{"formula": "pyrophanite (manganese titanate)", "sg": "R3̄, no. 148", "case": "temperature: 300, mass of: Mn, mass: 35.0", "xc": "Boltzmann equation in r²SCAN+U, with Mn's mass set to 35", "mean fractional linewidth ⟨Γ/ω⟩ at T = 300 K from the phonon BTE (r2SCAN+U, one element assigned a different mass) [%]": 2.27, "off-diagonal fraction of the phonon thermal conductivity at 300 K in an r2SCAN+U BTE calculation with the mass of one atomic species changed [%]": 5.85, "relative contribution of four-phonon processes to the scattering of heat-carrying modes at 300 K, from the r²SCAN+U Boltzmann transport equation with the atomic mass of one element modified [%]": 6.4, "mean free path Λ50 at which the normalised cumulative κ_lat reaches 0.5 (r²SCAN+U BTE, one element's mass modified, T = 300 K) [nm]": 40.1}
{"formula": "NaCrGe₂O₆", "sg": "C2/c, no. 15", "case": "temperature: 300, mass of: Na, mass: 7.0", "xc": "Boltzmann equation in r²SCAN+U, with Na's mass set to 7", "mean fractional linewidth ⟨Γ/ω⟩ at T = 300 K from the phonon BTE (r2SCAN+U, one element assigned a different mass) [%]": 2.31, "off-diagonal fraction of the phonon thermal conductivity at 300 K in an r2SCAN+U BTE calculation with the mass of one atomic species changed [%]": 8.13, "relative contribution of four-phonon processes to the scattering of heat-carrying modes at 300 K, from the r²SCAN+U Boltzmann transport equation with the atomic mass of one element modified [%]": 17.5, "mean free path Λ50 at which the normalised cumulative κ_lat reaches 0.5 (r²SCAN+U BTE, one element's mass modified, T = 300 K) [nm]": 31.2}